| Crystal | Theory | Remark | Result |
|---|---|---|---|
| AgInO2(11-20) on a HfS2(0001) substrate | r²SCAN+rVV10 with HSE06 band edges | - | valence-band offset (film minus the substrate) 0.769 eV; conduction-band offset (film minus the substrate) 0.540 eV |
| PtSn(10-10)/YB4(100) stack | r²SCAN+rVV10 | - | interfacial work of separation 2.05 J/m²; shortest interatomic distance across the interface 2.19 Å; Φ(film) − Φ(substrate) 0.815 eV |
| Mg(0001)/AlGa3N4(010) [wurtzite (11-20)] stack | r²SCAN+rVV10 | - | shortest interatomic distance across the interface 2.02 Å; interfacial dipole energy -0.656 eV |
| NaCl(100)/InGaP2(100) [zincblende (110)] stack, coincidence cell 2 | r²SCAN+rVV10 | - | interfacial work of separation 0.365 J/m²; shortest interatomic distance across the interface 2.82 Å; interfacial dipole energy -1.33 eV |
| Li(110) on Hf-ended SrHfO3(101) (orthorhombic perovskite structure) | r²SCAN+rVV10 with HSE06 band edges | - | Schottky barrier height for electrons 1.02 eV |
| ZrO2(001) (tetragonal zirconia structure)/RuAl(110) interface | r²SCAN+rVV10 with HSE06 band edges | - | Schottky barrier height for electrons 1.40 eV |
| Fm-3m TiN(100) on P4/nmm BiOCl(001) | r²SCAN+rVV10 with HSE06 band edges | this method failed a lab check: a barrier's change between two metals on one substrate | Schottky barrier height for electrons -0.509 eV; Schottky barrier height for holes 3.87 eV |
| paraelectric lead bismuth niobate | r2SCAN meta-GGA | - | total magnetic moment per atom 0.00 Bohr magnetons per atom |
| tetragonal BaTiO3(100) on a Cu2O(110) substrate | r²SCAN+rVV10 with HSE06 band edges | - | valence-band offset (film minus the substrate) -2.33 eV; conduction-band offset (film minus the substrate) -0.993 eV |
| Bi(01-12)/ZnSnF6(01-12) stack | r²SCAN+rVV10 | this method failed a lab check: work of separation | interfacial work of separation 0.292 J/m² |
| TiN(100)/BaZrN2(001) interface, coincidence cell 2 | r²SCAN+rVV10 with HSE06 band edges | this method failed a lab check: a barrier's change between two metals on one substrate | Schottky barrier height for electrons 1.15 eV; Schottky barrier height for holes 0.838 eV |
| BiNbO4(010) on a BeSe(110) substrate | r²SCAN+rVV10 with HSE06 band edges | - | valence-band offset (film minus the substrate) 0.124 eV; conduction-band offset (film minus the substrate) 0.929 eV |
| AgInO2(01-12) on a CsH(100) substrate | r²SCAN+rVV10 with HSE06 band edges | - | valence-band offset (film minus the substrate) -0.370 eV; conduction-band offset (film minus the substrate) -1.97 eV |
| B2 CoTi | r2SCAN meta-GGA | - | crystallographic density Dx 6.65 g cm⁻³; energy relative to the most stable decomposition products -78 meV per atom; cohesive energy (E_coh) 5.11 eV atom⁻¹; DOS at the Fermi level 0.58 per eV per atom |
| Mo3Ga(110)/RuAl(110) stack | r²SCAN+rVV10 | - | interfacial work of separation 5.05 J/m²; shortest interatomic distance across the interface 2.43 Å; Φ(film) − Φ(substrate) -1.07 eV |
| tetragonal BaTiO3(110) on a Ga7Te10(01-12) substrate | r²SCAN+rVV10 with HSE06 band edges | - | valence-band offset (film minus the substrate) -2.75 eV; conduction-band offset (film minus the substrate) -0.949 eV |